Compound, Theory, Remark, "Formation energy (against CH4(g), NH3(g) and H2(g)) [eV]"
CH3CNHC adsorbed on the Ru(10-15) surface, rev-vdW-DF2, this method missed its lab check, 2.08